Simulation summary

NH$_{2}$/H-terminated AlN(10$\bar{1}$0) (one NH$_{2}$ on each top-layer Al, one H on each top-layer N), Cl atom (bonded to Al; accepting 3 H bonds from N; one of 2 alike) of intact adsorbed AlCl3, adsorbate coverage of 1.08 per nm²
functional: r2SCAN ΔSCF on r2SCAN+rVV10 geometries
remark: not checked against measurements
chemical shift ΔE$_{b}$ of the chlorine 2p3/2 binding energy relative to chlorine bonded to aluminum in AlCl$_{3}$ vapour: -4.27 eV
initial-state contribution to the chlorine 2p3/2 chemical shift from chlorine bonded to aluminum in AlCl$_{3}$ vapour: -2.80 eV
final-state effect on the Cl 2p3/2 core-electron binding energy shift from Cl bonded to Al in gaseous AlCl$_{3}$: -1.47 eV

amorphous SiO$_{2}$ after drying, with 1.4 free OH/nm² and exposed, strained Si centers, Cl atom (in Cl5Ta; bonded to Ta; Cl-Ta 2.26 Å) of reacted TaCl5 (inserted into a surface Si-O bond), adsorbate coverage of 0.69 per nm²
functional: HSE06 ΔSCF on r2SCAN+rVV10 geometries
remark: not checked against measurements; one small patch, and a learned potential made the glass; the surface is metastable, as it has a lower form; other products may be lower
Cl 2p3/2 BE shift from the 5-atom average of Cl bonded to Ta in gas-phase TaCl$_{5}$: -0.67 eV